DFT results

[r²SCAN+rVV10] Sc₃CuGe₃ (#12), (101̄)-oriented surface: surface energy = 1.59 J/m2